| Compound | Case | Method | Remark | Result |
|---|---|---|---|---|
| GaAs(110) surface without adsorbates | reaction Zn(CH3)2(g) → ZnCH3* + CH3* (dissociative adsorption; ZnCH3 goes to the As atom and CH3 to the Ga atom) at two top atoms that surface each other across a trough (bare Ga and bare As), in-plane supercell area 1.35 nm² | r²SCAN+rVV10 | this method missed its lab check on barriers | E$_{a}$ (relative to the adsorbed state) 0.04 eV; TS energy vs. separated reactants -0.68 eV; energy barrier of the reverse step 0.25 eV; overall energy barrier (largest rise from any state to a later one) 0.04 eV |
| a-Si$_{3}$N$_{4}$ slab terminated by NH$_{2}$ (4.3 nm⁻²) and NH (4.3 nm⁻²) | reaction N-H* + ZrCp(NMe2)3 → N-Zr(C5H5)(NMe2)2* + HNMe2 (ZrCp(NMe2)3 = (cyclopentadienyl)tris(dimethylamido)zirconium), in-plane cell area 1.16 nm² | ωB97M-V//r²SCAN+rVV10 | r2SCAN+rVV10 missed its lab check on barriers; its edge-sharing tetrahedra may be unusually reactive; one patch of a glass that a learned potential made; the slab has a lower form | activation energy E$_{a}$ referenced to the adsorbed state 0.58 eV; apparent activation energy relative to the separated reactants -0.64 eV |